Compound, Symmetry, Case, Functional, Energy of substitution [eV]
Ca2Rh, Fm-3m, "Pt substituting for Rh, 1 in 16", DFT (r2SCAN), -1.69